Simulation summary

Calculations on the ZnB₃O₇H₃ (011) surface (space group P2₁/c) (terminated by H (out of ZnH) over a half-occupied layer of H, O, Zn (out of ZnH) and BO₂H) with r²SCAN yield a shift of the outer H atoms toward the vacuum, relative to the slab midplane of -0.08 Å.

With r²SCAN, we obtain for a Ca<sub>2</sub>Au<sub>3</sub>GaAl<sub>4</sub>(001) slab (space group P-4m2, No. 115) (terminated by Ca over Au) a vacuum work function of 2.49 eV.

Calculations on a wurtzite-derived Mg<sub>2</sub>SbN<sub>3</sub>(010) slab (space group Cmc2<sub>1</sub>, No. 36) (terminated by Mg<sub>2</sub>SbN<sub>3</sub> over Mg<sub>2</sub>SbN<sub>3</sub>, from the bulk band edges) with r²SCAN yield a VBM depth below vacuum of 5.43 eV.

With r2SCAN+rVV10 with HSE06 band edges, we obtain for F on Se's site in KAgHfTe2Se (space group P21/m) (in the growth that favours it most) a formation energy at the VBM for charge state +1 of 1.16 eV and a formation energy at the VBM for charge state 0 of 1.74 eV.